DFT results

hybrid DFT (HSE06) run on HfCu2Cs2Se4 [P2], ordered C222 structure with 50% unlike-atom pairs finished: energy relative to the C222 order with 100% unlike pairs = 47.15 meV/atom